r2SCAN+rVV10 predicts that a surface Ru atom (bonded to 6 Al and 4 Ru, and to C of the adsorbate; level with the adsorbate-free surface's top heavy atom) beside reacted hexafluorobutadiene (split into 3 × F (on Al and Ru) and C4F3 (on Al and Ru)) on clean RuAl(110) slab (coverage 1.00 per nm²) (remark: other products may be lower) has a shortest Ru-Al bond distance of 2.52 angstrom, a maximum bond distance r_max(Ru–Al) of 2.65 angstrom, a Ru-Ru bond length (min) of 2.90 angstrom, an upper end of the Ru–Ru bond-length range of 2.99 angstrom and a d(Ru–C_ads) of 1.88 angstrom. PBE0-D3(BJ) gives gaseous Sn(NH2)(NMe2)3 a dipole moment of 0.59 D, an energy of the highest occupied molecular orbital of -5.75 eV, a theoretical HOMO–LUMO gap of 5.24 eV, a ZPVE of 709.8 kJ mol⁻¹, a standard molar entropy at 298 K of 559 J/(mol K) and a wavenumber of the strongest IR-active mode in the harmonic approximation of 2954 cm⁻¹. ωB97M-V//ωB97X-D3(BJ) gives gaseous SbMe2(NCO) (name: (isocyanato)dimethylantimony) an RMS radius of the orbital vacated by vertical ionization of 2.1 angstrom. LAK on r2SCAN geometries predicts that an O atom (bonded to 1 Ga and 3 Zn; 3.02 Å from the defect) at an O vacancy (charge 0; the missing O was bonded to 4 Zn; nearest metals Zn at 1.6 Å, Zn at 1.7 Å, Zn at 1.8 Å, Zn at 1.9 Å and Zn at 2.7 Å) in amorphous phase of In-Ga-Zn-O with 1:3:6 cation stoichiometry (remark: such values missed their lab check; a learned potential made the glass) has a C_Q(¹⁷O) of 2.55 MHz.